DFT (LDA) gives TaSiC2 (P3m1) (at the lattice parameters of VSiC2) an electronic DOS in a window of about ±0.2 eV centered on the Fermi energy of 0.277 states/eV per atom.